Computed values

crystal & space group & case & functional & remark & result \\
\hline
diffusion of Mg along the Σ9 (221)[1-10] symmetric tilt grain boundary of fcc Al & - & - & RPBE & the same calculation in r2SCAN missed its lab check & energy change on segregation from the lowest-energy site in bulk Al (negative if energetically favourable) -0.15 eV \\
solute H atom at the [1-10] symmetric tilt CSL boundary Σ19(331) in FCC Cu & - & most stable interstitial site, one solute atom per 1.11 nm² & r²SCAN & this method missed its lab check & energy of the segregated solute minus that of the solute on an interstitial site in bulk Cu -0.26 eV \\
antipolar o-Hf$_{0.5}$Zr$_{0.5}$O$_{2}$ (211) film (Pbca, freestanding, 5 cation layers thick) & - & indexed on a 10.0 × 5.2 × 5.1 Å cell, Hf and Zr in alternate planes, with 4 × (O replaced by NH) on each face per 90 Å² cell & one-shot HSE06 on r2SCAN+rVV10 orbitals and geometries & not checked against measurements; sensitive to the arrangement of H; the k-mesh can miss a band edge & higher of the two faces' vacuum levels minus the valence band edge energy 6.44 eV; ionization energy of the surface with the lower vacuum level 6.39 eV; electron affinity (EA) at the higher-vacuum-level face 1.63 eV; electron affinity relative to the lower of the film's two vacuum levels 1.59 eV; computed energy band gap (counting any surface states) 4.80 eV \\
amorphous InGaO_x (In/Ga = 3/1) & - & O atom (bonded to 3 In; 3.38 Å from the defect) at an O vacancy holding two H (charge +2; as one H on metal and a hydroxyl; the missing O was bonded to 2 In and 2 Ga; nearest metals Ga at 1.8 Å, In at 2.4 Å, Ga at 2.4 Å, In at 2.4 Å and Ga at 3.4 Å) & r²SCAN & not checked against measurements; a learned potential made the glass; without the cell's charged background, about 0.2 eV higher per unit of positive charge; with the core hole its sign may differ & O 1s XPS binding energy shift (initial-state approximation) referenced to the mean of all O sites in the defect-free film 0.17 eV; initial-state O 1s core-level binding energy shift relative to the same atom in the defect-free structure 0.11 eV \\
reaction Ru(EtCp)(dmpd)* → Ru(cyclo[C(CH2CH3)CCHCHCH])(dmpd)* + H* on Ru(10-15) precovered with 1.2 (EtCp) per nm² & - & 1.69 nm² cell, dmpd: 2,4-dimethylpentadienyl & harmonic transition-state theory on r2SCAN+rVV10//rev-vdW-DF2 & the same calculation in rev-vdW-DF2 missed its lab check on clean surfaces' barriers; may be too fast, as any rise to the separated fragments isn't counted & log10 k$_{f}$(200 °C) in s⁻¹ 2.0; log10 k$_{f}$(300 °C) in s⁻¹ 3.8; log10 k$_{f}$(400 °C) in s⁻¹ 5.1; decadic logarithm of the reactive sticking coefficient at 300 °C in the absence of blocking by the layer 0.0 \\
Al$_{2}$Cu & I4/mcm & Ti_Al + N_i defect complex, θ phase structure, 96-site supercell, 1.92 Å apart, sharing 1 host neighbour, N beside 3 Al & RPBE on rescaled r2SCAN geometries & not checked against measurements; may not be converged with the k-mesh & binding energy (positive for attraction) 0.093 eV \\
rutile TiO$_{2}$ & P4$_{2}$/mnm & $\mathrm{Ga_{Ti}}$–$\mathrm{H_{i}}$, charge 0, atom: Ti with 6 O at 1.85 to 2.13 Å and 1 H at 2.37 Å, 2.4 Å from the defect & r2SCAN ΔSCF & such values missed their lab check, which had only other elements & binding-energy shift of the Ti 2p photoemission peak from its position in the defect-free material -0.15 eV; Ti 2p initial-state CLS vs. defect-free bulk -0.22 eV; screening contribution to the Ti 2p binding-energy shift with respect to the pristine crystal 0.07 eV \\
β-Si3N4(0001) with 6.0 NH2 and 6.0 NH per nm² & - & band of the antisymmetric C-H stretch of CH3 bonded to O (4 modes per cell) at the reacting site after the step N-H* + SiPh(OMe)3 → N-SiPh(OMe)2* + MeOH, 1.5 nm² cell & r2SCAN+rVV10 & the product may have lower forms & mean length of the bonds involved in the stretch 1.095 Å; Cartesian interatomic force constant along the bond 29.3 eV/Å² \\
bulk AlAs (F-43m) in which O substitutes for 6.25% of the As (N_O = 1.4×10²¹ cm⁻³) & - & periodic array of neutral dopants, at the undoped r2SCAN lattice, site symmetry 3m, no spin-orbit coupling & r²SCAN & not checked against measurements & computed mean energy of the in-gap dopant band (minority spin, VBM = 0) 1.83 eV; computed lowest energy of the in-gap impurity band in the minority-spin channel with respect to the valence band edge 1.20 eV; computed in-gap impurity band (IB) upper edge for minority spin (VBM = 0) 1.98 eV; degree of filling of the minority-spin dopant band in the forbidden gap 0.0 %; O character of the minority-spin in-gap impurity band 12 %; in-gap IB weight on the NN atoms of O (minority spin, ↓) 32 % \\
gaseous In(allyl) & - & name: (allyl)indium & binary-encounter-Bethe (BEB) theory on G0W0 levels//ωB97X-D3(BJ) & this method missed its lab check; a structure keeps a stray imaginary mode & maximum total electron ionization cross section σ$_{max}$ 13.4 Å² \\
RuCl2(CO)3* → RuCl(CO)3* + Cl* on the Al-terminated RuAl(100) surface with 1.9 CH3CH(CH2)CH3/nm² preadsorbed & - & slab cell with a surface area of 1.07 nm² & harmonic transition-state theory on rev-vdW-DF2 & this method missed its lab check on clean surfaces' barriers; no saddle was found on the path; may be too fast, as any rise to the separated fragments isn't counted & decadic logarithm of the reactive sticking coefficient at 300 °C in the absence of blocking by the layer 0.0 \\
the reaction Co(Me-amd)2* → Co(Me-amd)* + Me-amd* on Co/Si-terminated CoSi(100) precovered with 2.6 N(CH3)2 per nm² & - & 1.56 nm² cell, Me-amd: N,N'-dimethylacetamidinate & harmonic transition-state theory on RPBE//rev-vdW-DF2 & a lower path may have been missed; DFT didn't follow the whole path; may be too fast, as any rise to the separated fragments isn't counted & decadic logarithm of the reactive sticking coefficient at 300 °C in the absence of blocking by the layer -20.8 \\
clean (010)-oriented NiSi surface (Pnma convention, b shorter than a and c) & - & surface Ni atom (bonded to 4 Si, and to I of the adsorbate; 0.1 Å above the adsorbate-free surface's top heavy atom; one of 2 alike) beside intact adsorbed SiI4, coverage 0.89 per nm² & r2SCAN ΔSCF on r2SCAN+rVV10 geometries & its lab check passed, but had no case like this; the thin slab distorts; the surface is metastable, as it has a lower form; partly dissociated, with a bond stretched by over 18%; at best metastable, as a reacted form is lower & Ni 2p3/2 chemical shift referenced to the substrate's own Ni 2p3/2 line -0.75 eV; initial-state part of BE(Ni 2p3/2) − BE(substrate Ni 2p3/2) -0.75 eV; Ni 2p3/2 XPS shift due to final-state effects, measured from the substrate's own peak 0.00 eV \\
the reaction 2 Ni(CH2CHCH2)Cp(g) + 7 [Al(CH3)2Cl]2(g) + 17/2 H2(g) → Ni2Al3(s) + 2 Al(CH2CHCH2)(CH3)2(g) + 2 AlCp(g) + 7 Al(CH3)Cl2(g) + 17 CH4(g) & - & - & CCSD(T) with measured sublimation enthalpies and rev-vdW-DF2's formation energy of the solid & - & ΔH$_{rxn}$(298 K) -1.21 eV \\
Sn diffusion along the coincidence interface between Cu (111) and the Al-terminated (0001) face of α-Al$_{2}$O$_{3}$ & - & matched at 13:4 surface cells, rotated by 13.9°, Al2O3 strained by -4.2% and -4.2% & r²SCAN & this method missed its lab check; an idealized interface; metastable, as the host can rebuild around the defect; the cell's two interfaces act on each other across the thin layer & energy change on segregation from the lowest-energy site in bulk Cu (negative if energetically favourable) -0.98 eV \\
aqueous equilibrium [Ag(H2O)5]⁺ + C10H12N2O8⁴⁻ ⇌ [Ag(C10H12N2O8)(H2O)]³⁻ + 4 H2O & - & ligand, in any protonation state: ethylenediaminetetraacetate & ωB97M-V/C-PCM//B3LYP-D4 with no outer waters & the same calculation in ωB97M-V/SMD missed its lab check; a structure keeps a stray imaginary mode & log K for binding at 25 °C 26.8 \\
a-In$_{2}$O$_{3}$ & - & In atom (bonded to 6 O; 3.68 Å from the defect) at an O vacancy with one H 2.1 Å away (charge -1; as H on metal; the missing O was bonded to 3 In; the metals nearest to the vacant site are In at 1.6 Å, In at 1.8 Å, In at 2.1 Å, In at 3.6 Å and In at 3.8 Å) & r²SCAN & not checked against measurements; a learned potential made the glass; it may ionize in a larger cell; metals trap two of the electrons, and in HSE06 such forms are almost never as stable as charge +1; without the cell's charged background, about 0.2 eV higher per unit of positive charge; with the core hole its sign may differ & In 1s XPS binding energy shift (initial-state approximation) referenced to the mean of all In sites in the defect-free film -0.33 eV; initial-state In 1s core-level binding energy shift relative to the same atom in the defect-free structure -0.09 eV \\
H-terminated Si(110) (one H per top Si atom) with 2.4 H per nm² replaced by I & - & 1.25 nm² cell & rev-vdW-DF2//r2SCAN+rVV10 & r2SCAN+rVV10 missed its lab check on level shifts & ΔE$_{vac}$ vs. the unmodified surface (referenced to the potential deep in the slab) 0.37 eV \\
Sb diffusion along the Σ11 symmetric tilt grain boundary of fcc Ir with boundary plane (113) and tilt axis [1-10] & - & - & RPBE & the same calculation in r2SCAN missed its lab check & energy of substitutional Sb relative to the lowest-energy Sb configuration there 0.00 eV; excess energy of the Sb_Ir–V_Ir defect complex over the most favorable Sb state there 0.48 eV \\
H2O2 adsorbed on GaN(0001), with OH on three in four of the top Ga atoms and H2O on the rest & - & coverage 0.95 per nm², intact & r2SCAN+rVV10 & not checked against measurements; the slab has an unscreened polarization field; the surface is metastable, as it has a lower form; at best metastable, as a reacted form is lower in r2SCAN+rVV10 & adsorption energy, defined as E(adsorbate/surface) − E(surface) − E(free adsorbate) -0.89 eV \\
unsaturated bond on a Si atom bonded to three other Si atoms, close to the interface of HfSiO$_{4}$ on Si(001) & - & 0.5 Å into the Si from interface 2, the lower (001) face of Si against HfSiO4, total charge 0, reaction: Si• + HF → Si-F + H & r2SCAN+rVV10 + transition-state theory with a kT/h prefactor & one path at one site in one model; the released atom ends up bonded, not free; not checked against measurements & log10 k$_{f}$ (k$_{f}$ in s⁻¹, ZPE-corrected) at 125 °C -2.8; log10 k$_{f}$ (k$_{f}$ in s⁻¹, ZPE-corrected) at 400 °C 3.8; log10 of the ZPE-corrected reverse rate constant in s⁻¹ at 125 °C -7.4; log10 of the ZPE-corrected reverse rate constant in s⁻¹ at 400 °C 1.2 \\
thermal Rh ALD on Rh(100) using Rh(EtCp)(chd) and O$_{3}$ & - & doses: 10 Pa for 2 s then 100 Pa for 10 s, with 5 s purges, chd: 1,3-cyclohexadiene & a mean-field microkinetic model on r2SCAN+rVV10//rev-vdW-DF2 (worse than guessing on published processes) & this model missed its lab check; the model has no sink for the precursor's carbon, so any that stays limits growth; saturation is unsure, as dense layers rebuild the surface; no growth of Rh, with solid Rh2O3 favoured; that may be false, as this functional puts deposition too far uphill & net growth per cycle of rhodium at a deposition temperature of 200 °C 0.00 atoms/nm² \\
isolated Al adatom on Mo(211) & - & - & RPBE & the same calculation in r2SCAN+rVV10 missed its lab check on barriers & hopping diffusion barrier E$_{hop}$ along the lowest-barrier direction 0.401 eV; adatom migration barrier for hopping in the second most favorable direction 1.660 eV; energy barrier for the exchange mechanism with a surface atom 1.528 eV \\
SiH$_{3}$Cl* → SiH$_{2}$Cl* + H* on Si-terminated NbSi$_{2}$(10-12) with 13.7 Si/nm² preadsorbed & - & 1.53 nm² cell & r2SCAN+rVV10//rev-vdW-DF2 & the same calculation in rev-vdW-DF2 missed its lab check on clean surfaces' barriers; the layer has a lower arrangement that the search missed & activation energy from the adsorbed reactant 0.49 eV; transition-state energy referenced to the vapour-phase reactant 0.10 eV \\
an O vacancy near the interface of amorphous Al2O3 on bixbyite In2O3(001) & - & 4.1 Å into the amorphous Al2O3 from interface 2, at a site bonded to 3 Al & HSE06 & one site in one model; this method missed its lab check & a$_{iso}$ (27Al, atom with the most spin, q = +1) 460.5 MHz \\
AlV$_{2}$C & P6$_{3}$/mmc & silver diffusing by the vacancy mechanism, on Al's site, paired with a vacancy of Al & r²SCAN & this method missed its lab check; diffusion in real samples may be far faster & diffusion activation energy at the equilibrium vacancy concentration, bulk Al reference 3.89 eV \\
addition reaction RuOF$_{4}$ + N$_{2}$H$_{4}$ → Ru(NH$_{2}$NH)(OH)F$_{4}$ in the gas phase & - & - & transition-state theory with Eckart tunneling on PBE0-D3(BJ)//ωB97X-D3(BJ) & not checked against measurements; needs a change of spin, so may be far slower; another path, which needs no crossing of spins, may set the rate; overstated, as the saddle lies below the reactants; may be far slower at low pressure & log10 k (k in cm³ molecule⁻¹ s⁻¹, 100 °C, triplet path, high-pressure limit) -11.9; log10 k (k in cm³ molecule⁻¹ s⁻¹, 200 °C, triplet path, high-pressure limit) -12.0; log10 k (k in cm³ molecule⁻¹ s⁻¹, 300 °C, triplet path, high-pressure limit) -12.0; log10 k (k in cm³ molecule⁻¹ s⁻¹, 400 °C, triplet path, high-pressure limit) -12.0 \\
amorphous Ir$_{35}$Ti$_{65}$ (a-Ir$_{35}$Ti$_{65}$) & - & melt-quenched & PBEsol & a learned potential made the glass & D(E$_{F}$) 1.1 states/(eV atom) \\
luzonite Ga3AlAs4 & P-43m & interstitial Mo, an ordered alloy & HSE06 & a lower state may be missing; this method missed its lab check on levels & ZPL position for hole capture by a center of charge 0 0.88 eV; Franck-Condon shift d$_{FC}$ for capture of a hole by a center of charge 0 0.15 eV; mean energy of the phonons coupled to hole capture by a centre of charge 0 28 meV; lower limit of the Huang-Rhys parameter for hole capture at q = 0 5.3; classical barrier ΔE$_{b}$ for non-radiative hole capture in the 0 charge state 0.91 eV; PL peak position for radiative hole capture by the 0 charge state 0.74 eV \\
zinc blende GaP & F-43m & $\mathrm{Te_{P}}$–$\mathrm{Vac_{P}}$, charge +1, spin 1/2, about C1 symmetry & HSE06 & this charge is never the stable one & total spin population on the Ga atoms 0.67 electrons; total spin population on the P atoms 0.32 electrons; total spin population on the Te atoms 0.01 electrons \\
amorphous GaZnO_x (Ga/Zn = 1/2) & - & Ga atom (bonded to 5 O; 3.07 Å from the defect) at an O vacancy holding two H (charge +2; as one H on metal and a hydroxyl; the missing O was bonded to 4 Zn; nearest metals Zn at 1.8 Å, Zn at 1.9 Å, Zn at 2.1 Å, Zn at 2.4 Å and Zn at 3.4 Å) & LAK on r2SCAN geometries & such values missed their lab check; a learned potential made the glass; the sign means little, as η is near 1 & ⁷¹Ga quadrupolar coupling constant C_Q 21.2 MHz \\
InAlP$_{2}$ (space group P-4m2) in which Mg replaces 6.25% of the In atoms (6.8×10²⁰ cm⁻³) & - & ordered alloy, periodic array of neutral dopants, at the undoped r2SCAN lattice, no spin-orbit coupling & TASK on r2SCAN geometries & the same calculation in HSE06 missed its lab check; the band edge that is followed isn't the host's outermost in this method & computed band gap change of the undoped host at the same hole concentration in a jellium background 0.032 eV \\